DFT results

compound, space group, theory, result
Ta₃Ru₄Ga, "Im3̄m, cubic", r²SCAN, calculated density 13.92 g/cm3; cohesive energy E_c 6.92 eV/atom; DOS at the Fermi level 0.738 per eV per atom
LiCrTiS₄, "P2/m, monoclinic", r2SCAN+rVV10, hole effective mass in the heaviest direction 10.23 m_e; energy separation to the next band at the valence band maximum 0.02 eV; smallest vertical gap to the next band up among states near the conduction band edge 0.27 eV; minimum splitting between the top two valence bands near the VBM 0.00 eV